Q: What does PET-MAD-S 1.6 (machine-learned potential) give for orthorhombic KInTe [Cmcm]?
A: The heat of formation is -0.9 eV per atom.

Task: estimate the hybrid DFT (HSE06) result for MnIr2Sn4 [R-3m] (remark: not the ground state; doubtful: it relaxed to a cell whose proportions differ from the given one's by over 8%).
Answer: heat of formation -0.2 eV per atom

Q: What does DFT (PBEsol) give for tetragonal CsBaTeF [P4/nmm]?
A: The heat of formation is -2.1 eV per atom.

Q: What does DFT (PBEsol) give for tetragonal Mg₅Sn₃ [P4/mmm]?
A: The heat of formation is -0.1 eV per atom.

Task: estimate the SevenNet-l3i5 (machine-learned potential) result for tetragonal Ca₂Ti₂O₅ [P4/mmm].
Answer: heat of formation -2.9 eV per atom

Q: What does hybrid DFT (HSE06) give for SrTaO3 [I4/mcm]?
A: The heat of formation is -2.9 eV per atom.

Q: What does mBEEF give for hexagonal Hf₄MgGaN₂ [P-6m2]?
A: The heat of formation is -1.0 eV per atom.

Task: estimate the WC result for tetragonal ZnSc₂CSn [P4/mmm].
Answer: heat of formation -0.5 eV per atom